Computed values

[LAK on r2SCAN geometries] amorphous In-Ga-Zn oxide (In:Ga:Zn = 2:3:1), O atom (bonded to 2 In, 1 Ga and 1 Zn; 3.58 Å from the defect) at interstitial H (charge +1; as a hydroxyl; nearest metals Ga at 2.5 Å, Zn at 2.6 Å, Zn at 2.8 Å, In at 2.9 Å and In at 2.9 Å) (remark: such values missed their lab check; a learned potential made the glass): ¹⁷O quadrupolar coupling constant C_Q = -2.09 MHz
[DD-PBE0 on HSE06 geometries] cubic yttrium oxide (#206), yttrium-site calcium complexed with yttrium-site silicon, charge -1, spin 1/2, on the Y site with 6 O at a mean 2.28 Å and the Y site with 6 O at a mean 2.28 Å, about C1 symmetry, nucleus: O with 4 Y at 2.21 to 2.30 Å, 4.18 Å from the atom with the most spin (remark: this charge is never the stable one): isotropic ¹⁷O hyperfine constant A_iso = -14.6 MHz, uniaxial hyperfine constant b of the oxygen-17 nucleus (A∥ = a + 2b) = -2.76 MHz, ∫(ρ↑ − ρ↓) dV over the atom's Voronoi cell = 0.061 electrons
[harmonic transition-state theory on rev-vdW-DF2] reaction NiCp(NO)* → Ni(NO)* + (Cp)* on Ni/Si-terminated NiSi(111) precovered with 7.8 Ni per nm², surface cell area 1.16 nm² (remark: this method missed its lab check on clean surfaces' barriers; may be too fast, as any rise to the separated fragments isn't counted): log10(k1/s⁻¹), forward step, T = 200 °C = 7.6, log10(k1/s⁻¹), forward step, T = 300 °C = 8.5, log10(k1/s⁻¹), forward step, T = 400 °C = 9.2, base-10 logarithm of the reactive sticking coefficient at 300 °C = 0.0
[TASK] In_As in the vicinity of the HfO2/InAs(001) (In-terminated) interface, 1.1 Å into the InAs from interface 2, the lower cation-terminated (001) face of InAs against HfO2, at a site bonded to 4 In (remark: one site in one model; a metastable level in HSE06; includes a wider rearrangement of the stack; not converged with the cell's size; its depth differs with its charge; the same calculation in HSE06 missed its lab check): ε(+2/+1) − E_VBM, InAs = 0.33 eV